When the 121Sb Mössbauer spectrum of Mn2Cu3Sb4 [P63/mmc] is calculated with r2SCAN meta-GGA, the average Mössbauer isomer shift (IS) referenced to InSb is -0.48 mm/s. We ran r2SCAN meta-GGA on Ta3Ru [Immm] and found that its real part of the dielectric function at 633 nm is -0.70 and its imaginary relative permittivity (2nk) at 633 nm is 32. When Li2MgPdO4 [P2/m] is calculated with HSE06 hybrid DFT, the computed minimum direct band gap is 2.65 eV and the bandgap calculated with spin–orbit coupling (SOC) is 2.54 eV. When manganese tris(metaphosphate) [P-1] is calculated with r2SCAN+U, the nearest-neighbour bond length d(P–O) is 1.45 Å and the nearest-neighbour bond length d(Mn–O) is 1.87 Å. We ran HSE06 hybrid DFT on K2TlTaO4 [Fmm2] and found that its computed band-gap energy is 4.03 eV. We ran r2SCAN meta-GGA on Sr5Mg4Ga [P4/mmm] and found that its formation energy is -0.12 eV/atom. When Mg4NbRh5 [P4/mmm] is calculated with r2SCAN meta-GGA, the ħω_p is 3.87 eV, the rms band velocity at the Fermi level is 4.48 ×10⁵ m/s, the interconnect figure of merit ρλ is 16.1 ×10⁻¹⁶ Ω m², the minimum plasma frequency is 3.14 eV, the highest plasma frequency ωp in any direction is 4.18 eV and the best-axis ρλ is 14.0 ×10⁻¹⁶ Ω m². When LaCu [Cmcm] is calculated with r2SCAN meta-GGA, the absorption cross section per unit volume of a small sphere in water from 400 to 700 nm is 25 μm²/μm³ and the absorption cross section per unit volume of a small sphere in water from 700 to 1350 nm is 4.6 μm²/μm³.